Compound	Space group	System	Theory	Remark	Result
polar orthorhombic (Pca21) Hf0.5Zr0.5O2 with Tb on 6.25% of the cation sites and compensating vacancies on 1.56% of the O sites	-	stress-free, one quasi-random Hf15Zr15Tb2O63 cell, uniform polarization reversal with oxygen crossing the cation planes, through Pbcm	r2SCAN+rVV10	-	mean travel of the anions relative to the cations 0.703 Å; effective charge of an anion over its travel -2.02 e
the reaction Co(CO)3(NO)* → Co(CO)2(NO)* + CO* on Co/Si-terminated CoSi(100) precovered with 12.8 H per nm²	-	1.17 nm² cell	harmonic transition-state theory on r2SCAN+rVV10//rev-vdW-DF2	the same calculation in rev-vdW-DF2 missed its lab check on clean surfaces' barriers; the layer rearranges into a higher form than its reference, and a lower one may exist; the barrier may be far too high, as the top wasn't joined to the reactant; no saddle, as the path falls straight to the products; the slab's lower magnetic state isn't used; may be too fast, as any rise to the separated fragments isn't counted	log10 of the reaction probability per collision from the gas (300 °C, if the layer doesn't block it) -0.2
solid Al(C4H11N)(StBu)3 (C4H11N has SMILES CCN(C)C)	-	molecular solid, Pbca (No. 61), 8 formula units per unit cell	rev-vdW-DF2	this method missed its lab check on differences between like compounds; this functional's sublimation energies depend on the pseudopotentials	static sublimation energy (no vibrations) 144.8 kJ/mol; sublimation enthalpy at 298 K (estimated as the static energy minus 2RT) 139.8 kJ/mol; energy to separate the crystal into unrelaxed molecules 153.0 kJ/mol; energy change of a free molecule on relaxing from its shape in the crystal -8.2 kJ/mol
amorphous In-Zn oxide (In:Zn = 5:1)	-	Zn atom (bonded to 4 O; 2.66 Å from the defect) at interstitial H (charge -1; as H on metal; nearest metals In at 1.9 Å, In at 2.0 Å, Zn at 2.7 Å, In at 3.2 Å and In at 3.4 Å)	r2SCAN	not checked against measurements; a learned potential made the glass; usually not the lowest form at this charge; without the cell's charged background, about 0.2 eV higher per unit of positive charge; with the core hole its sign may differ	initial-state Zn 1s binding-energy shift (relative to its element's mean in the defect-free film) 0.52 eV; initial-state Zn 1s binding-energy shift (relative to the same atom without the defect) 0.08 eV
aminated m-HfO2(001) with 3.8 bridging NH2/nm² and 3.8 bridging OH/nm²	-	O atom (bonded to Mo; accepting an H bond from N; one of 2 alike) of intact adsorbed MoO2Cl2, surface concentration Γ = 0.95 nm⁻²	r2SCAN on r2SCAN+rVV10 geometries	the surface is metastable, as it has a lower form	Bader charge of O (ground state) -0.84 e; Bader charge of O (with the core hole, counting its charge) -0.57 e; adsorbate's gain of Bader electrons with the core hole (which overstates the charge transfer) 0.26; range of the initial-state O 1s shifts over the like atoms (highest less lowest) 0.14 eV
SiH2(NHtBu)2 adsorbed on chlorinated rutile TiO2(110), with 2.6 terminal Cl and 2.6 bridging Cl per nm²	-	coverage 0.44 per nm², reacted: its Si on 1 O, rearranged, and in the adsorbate 1 Si-H bond opened and 1 N-H bond formed	r2SCAN+rVV10	not checked against measurements; depends on the slab's thickness; other products may be lower	reactive adsorption energy from the gas (negative if exothermic) -3.25 eV
amorphous In-Ga-Zn-O (In:Ga:Zn = 1:3:2)	-	O atom (bonded to 1 Ga and 2 Zn; to 1 Ga and 3 Zn without the defect; 3.08 Å from the defect) at an O vacancy with one H 3.6 Å away (charge -1; as H on metal; the missing O was bonded to 1 Ga and 3 Zn; the metals nearest to the vacant site are Zn at 1.2 Å, Ga at 1.6 Å, Zn at 2.4 Å, Ga at 3.0 Å and Ga at 3.5 Å)	HSE06 on r2SCAN geometries	such values missed their lab check; a learned potential made the glass; metals trap two of the electrons, and in HSE06 such forms are almost never as stable as charge +1	quadrupole coupling C_Q of ¹⁷O 6.24 MHz
gas-phase dissociative ionization e⁻ + LaEt2(NH2) → LaEt(NH2) + C2H5⁺ + 2 e⁻	-	-	CCSD(T)//ωB97X-D3(BJ)	not checked against measurements	thermochemical threshold energy at 0 K 10.65 eV
cubic InP	F-43m	Ga substituting for In at the P core of a 90° Shockley partial, Burgers vector 1/6⟨112⟩, line along ⟨110⟩, glide plane (111), core structure: glide set, with the double-period reconstruction, one defect per 16.7 Å of line	HSE06 on r2SCAN geometries	not checked against measurements	most stable charge state (at the core, Fermi level at mid-gap) 0.00 e; most stable charge state (in the bulk, Fermi level at mid-gap) 0.00 e
amorphous SiO2 bearing 1.4 free OH groups per nm²	-	reaction Si(CH3COO)3* + CH3COOH(g) → Si(CH3COO)4* + H* (on O) at a top Si atom (originally bonded to 4 O), 1.45 nm^2 surface supercell	HSE06-D3(BJ)//r2SCAN+rVV10	not checked against measurements; a state may be metastable; another Si also takes a fifth neighbour, which the equation doesn't show; one patch of a glass that a learned potential made; the site is in a strained three-membered ring; the surface is metastable, as it has a lower form	reaction energy of the ligand's uptake -0.63 eV
amorphous indium-gallium oxide (1:2 In:Ga)	-	Ga atom (bonded to 4 O; 3.88 Å from the defect) (the lower in coupling of 2 such) at an O vacancy holding two H (charge +2; as one H on metal and a hydroxyl; the missing O was bonded to 3 Ga; nearest metals Ga at 2.0 Å, Ga at 2.1 Å, Ga at 2.3 Å, Ga at 2.8 Å and Ga at 3.1 Å)	r2SCAN	such values missed their lab check; a learned potential made the glass	quadrupole coupling C_Q of ⁷¹Ga -9.9 MHz; field-gradient asymmetry η 0.51
Ru(0001), with a quarter layer of O in hcp hollows (2×2)	-	surface Ru atom (bonded to 9 Ru, and to N of the adsorbate; 1.2 Å below the adsorbate-free surface's top heavy atom) beside intact adsorbed (3-aminopropyl)triethoxysilane, coverage 0.57 per nm²	r2SCAN ΔSCF on r2SCAN+rVV10 geometries	its lab check passed, but had no case like this	core-level Ru 3d5/2 binding energy (from the Fermi level, calibrated to one measured line) 279.68 eV; core-level Ru 3d5/2 binding-energy shift (relative to the substrate's own line) -0.31 eV; initial-state part of the Ru 3d5/2 shift (relative to the substrate's own line) -0.28 eV; final-state (screening) part of the Ru 3d5/2 shift (relative to the substrate's own line) -0.03 eV
β-SiC	-	(C_{Si}–C_{Si}) defect complex, 3C, q = +1, Cs symmetry	r2SCAN	-	mean distance from C to 3 C neighbours (for the defect's C with the shorter distance to its nearest C) 1.538 Å; bond length C-C (the 4th shortest at the defect) 1.573 Å; net spin moment 1 μB
gaseous Mo(C6H6)2	-	name: bis(benzene)molybdenum	binary-encounter-Bethe (BEB) theory on G0W0 levels//ωB97X-D3(BJ)	not checked against measurements	total electron-impact ionization cross section at 50 eV 38.5 Å²; total electron-impact ionization cross section at 70 eV 39.5 Å²; total electron-impact ionization cross section at 100 eV 37.6 Å²; total electron-impact ionization cross section at 200 eV 29.1 Å²; total electron-impact ionization cross section at 500 eV 16.8 Å²; total electron-impact ionization cross section at 1000 eV 10.1 Å²
amorphous indium-gallium oxide (2:1 In:Ga)	-	O atom (bonded to 3 In; 3.87 Å from the defect) at an O vacancy (charge +2; the missing O was bonded to 2 In and 1 Ga; nearest metals Ga at 2.6 Å, In at 2.6 Å, In at 2.8 Å, In at 3.2 Å and In at 3.4 Å)	r2SCAN	not checked against measurements; a learned potential made the glass; includes a lasting rearrangement of the glass; without the cell's charged background, about 0.2 eV higher per unit of positive charge; with the core hole its sign may differ	initial-state O 1s binding-energy shift (relative to its element's mean in the defect-free film) -0.51 eV; initial-state O 1s binding-energy shift (relative to the same atom without the defect) 0.19 eV
planar-constrained hexagonal h-ZnO with 8.33% of the cations replaced by Na and 8.33% by Ga	-	fully relaxed, single Zn40Na4Ga4O48 SQS	r2SCAN	not checked against measurements	lattice constant a 3.451 Å; lattice constant c 4.424 Å
wurtzite CdS, space group P6₃mc (No. 186), doped with Ga at 1.39% of the Cd sites (2.8×10^20 cm^-3)	-	ordered neutral dopants, r2SCAN+rVV10 lattice parameters of the pristine host, spin-orbit coupling neglected	TASK on r2SCAN geometries	not checked against measurements	dopant scattering potential for electrons (rms matrix element times cell volume, between states 0.31 Å⁻¹ apart and 0.46 eV from the band edge) 270 eV Å³
cubic GaP	-	(V_{Ga}–H_{i}) defect complex, charge -1, spin 1/2, about Cs symmetry, nucleus: H with 1 P at 1.42 Å, part of the defect, 2.98 Å from the atom with the most spin	HSE06	-	principal ¹H hyperfine value (smallest in size) -1.20 MHz; principal ¹H hyperfine value (middle in size) -1.87 MHz; principal ¹H hyperfine value (largest in size) 5.93 MHz
the gas-phase silylation NbI5 + SiH2Cl2 → Nb(SiHCl2)I4 + HI	-	-	ωB97X-D3(BJ)	-	H-I distance (new bond in the second product) 1.61 Å; H-I Mayer bond order (new bond in the second product) 0.99
CdF2(111)	-	reaction Cd* + 2 F* + 2 SiI4(g) → Cd vacancy + CdI2(g) + 2 SiFI3(g) at a top Cd atom (originally bonded to 7 F), 1.50 nm² cell	ωB97M-V//r2SCAN+rVV10	r2SCAN+rVV10 missed its lab check on which materials etch	overall reaction energy per atom removed 0.99 eV
RhAl (CsCl prototype), Σ5 (310)[001] symmetric tilt GB, Zr on Al site	-	0.84 nm² per solute atom	PBEsol	not checked against measurements	Rice-Wang change in the work of separation per solute atom (negative if embrittling) (solute at its most stable site on either fracture surface) 0.16 eV
solid Hf(C6H10NO)2(NEt2)2 (C6H10NO has SMILES CN=C(C)C=C(C)[O-])	-	molecular solid, C2/c, 2 f.u. per primitive cell, assumed isostructural with the zirconium analogue	rev-vdW-DF2	this method missed its lab check on differences between like compounds; melting and decomposition are ignored; this method overstates metal-organics' vapor pressures, on average over tenfold; this functional's sublimation energies depend on the pseudopotentials	log10 of the vapor pressure in Pa (25 °C) -4.6; log10 of the vapor pressure in Pa (100 °C) 0.0; log10 of the vapor pressure in Pa (150 °C) 2.2; log10 of the vapor pressure in Pa (200 °C) 3.9; sublimation temperature at a vapor pressure of 1 Torr 421 K
adsorbate-free TiN(100)	-	ordered monolayer of the sulfonic acid C18H38O3S (R-SO3H → RSO3* + ½ H2, R = octadecyl), 3.74 molecules per square nanometre, with 1 in the computational cell	rev-vdW-DF2	this kind of calculation missed its lab check	monolayer thickness (from the uncoated surface's top atom to the molecules', not counting H) 17.1 Å
wurtzite AlN	P6_3mc	(Li_{Al}–V_{N}) defect complex, charge 0, spin 1/2, about Cs symmetry, nucleus: N with 4 Al at 1.85 to 1.91 Å, 1.85 Å from the atom with the most spin, mean of 2 alike, the higher in isotropic coupling's size of 2 such	HSE06	-	isotropic ¹⁴N hyperfine coupling a 6.37 MHz; axial ¹⁴N hyperfine coupling b (A∥ = a + 2b) 1.57 MHz; quadrupole coupling eQVzz/h of ¹⁴N 0.33 MHz; field-gradient asymmetry η 0.50; net spin on the atom (in its Voronoi cell) 0.031 electrons; net s spin on the atom (in its PAW sphere) 0.002 electrons
Ge(111), with one H on each top Ge atom	-	ordered monolayer of the alkyne C20H38 (Ge-H* + R-C≡CH → Ge-CH=CHR*, R = octadecyl), 4.81 molecules per nm², 2 per cell	BEEF-vdW on rev-vdW-DF2 geometries	not checked against measurements	reaction energy per molecule (from the uncoated surface and the gas, negative if favourable) -2.94 eV
aqueous [Pt(C2H8N2)(OH)4]	-	octahedral, singlet, ligand bound by 2 amine N; ligand, in any protonation state: ethylenediamine	ωB97M-V/SMD//B3LYP-D4 with no outer waters	-	intrinsic atomic orbital charge on Pt 1.66 e; intrinsic atomic orbital charge on the ethylenediamine ligand 0.68 e; mean intrinsic atomic orbital charge per hydroxide ligand -0.58 e; intrinsic atomic orbital charge on the most positive H 0.376 e
amorphous InGaZn4O7 with an amorphous Al2O3 overlayer	-	Al atom (bonded to 4 O at 1.69 to 1.95 Å; 3.2 Å from the defect's centre; 0.3 Å into the amorphous InGaZn4O7 from the interface) at an O vacancy (charge 0; 1.0 Å into the amorphous InGaZn4O7 from the interface) in a stack	r2SCAN ΔSCF on HSE06 geometries	atoms' shifts narrowly missed their lab check; one small model of the interface; includes a wider rearrangement of the stack; atoms move off their sites; the frozen core made Al's shifts 12% off in test molecules	core-level Al 2p binding-energy shift (relative to the same atom without the defect) 0.42 eV
zircon-type HfSiO4	-	(F_{O}–La_{Hf}) defect complex, most stable configuration of each charge state	DD-r2SCAN	not checked against measurements	transition level above valence band (+1/0) 0.94 eV; pressure coefficient of the transition level's height above the valence band (+1/0) -7 meV/GPa; pressure coefficient of the transition level's depth below the conduction band (+1/0) 31 meV/GPa
pristine (111) facet of Al	-	ordered monolayer of the carboxylic acid C11H5F17O2 (R-COOH → RCOO* + ½ H2, R = 1H,1H,2H,2H-perfluorodecyl), 2.42 molecules per square nanometre, with 1 in the computational cell	rev-vdW-DF2	this kind of calculation missed its lab check	monolayer thickness (from the uncoated surface's top atom to the molecules', not counting H) 12.1 Å
Ta-doped 2H-MoS2 (P63/mmc) with 3.12% of Mo sites substituted (5.8×10²⁰ cm⁻³)	-	neutral impurities arranged periodically in the bulk layered host, at the pure host's r2SCAN+rVV10 lattice constants	r2SCAN on r2SCAN+rVV10 geometries	the same calculation in HSE06 missed its lab check	change from spin-orbit coupling in the optical effective mass (undoped host with as many holes in rigid bands) 0.0 %
rhombohedral BaTiO3	-	Gd_{Ba} defect	r2SCAN	this charge state isn't settled	distance from the Gd atom to its nearest neighbour, O (charge 0) 2.34 Å; displacement of the Gd atom from the lattice site (charge 0) 0.40 Å
Si-N cleavage reaction in silicon nitride wet etching by aqueous OH⁻ (model cluster Si(OH)3-NHSiH3)	-	associative pathway, 2 additional explicit waters, etchant concentration 1 mol/L	PBE0-D3(BJ)/SMD//B3LYP-D4	this method missed its lab check; in ωB97M-V/SMD it lies below a neighboring minimum, so is no barrier from that side	Gibbs energy of the third transition state relative to the separated reactants (Si-N breaks and H transfer, 25 °C) 27.3 kJ/mol